Computed values

Q: What does r2SCAN, with independent particles give for SrPt2O4 in P42/mmc (gap: HSE06, wavelength: 365, period: 100, width: 30, height: 150)?
A: The n (film, λ = 365 nm) is 2.18 and the thin-film extinction coefficient (k) at λ = 365 nm is 0.93.

Task: estimate the HSE06 (with r2SCAN's spin-orbit coupling added) result for Tc3GaAl2Si3 in Pmmn (gap: HSE06, wavelength: 1550, thickness: 500).
Answer: calculated band gap in the presence of spin-orbit coupling 1.29 eV and calculated lowest direct gap minus fundamental gap (SOC included) 0.18 eV

Q: What does r2SCAN+U give for BiCuO2 in P21/m?
A: The magnetic moment per atom is 0.00 μB per atom.

Q: What does r2SCAN+rVV10 give for BaBe2As2 in I4/mmm?
A: The formation enthalpy is -0.80 eV/atom.

Task: estimate the anisotropic Eliashberg theory in r2SCAN result for tetragonal Mo5Si3.
Answer: superconducting transition temperature from anisotropic Eliashberg theory in r2SCAN, including any correction for spin-orbit coupling 1.5 K

Task: estimate the Boltzmann transport in two models of scattering (r2SCAN's bands fitted to HSE06's, with spin-orbit coupling) result for Ba3Bi4 in Fdd2 (temperature: 600, bands: hse06, doping: 20).
Answer: two-signed Seebeck coefficient S (T = 600 K) 0.0 uV/K

Q: What does r²SCAN give for Be16BC7 in R3m?
A: The calculated bandgap is 0.00 eV.

Q: What does TASK give for Li6MoO6 in R-3?
A: The TASK-calculated energy separation between the lowest direct gap and the fundamental gap is 0.05 eV.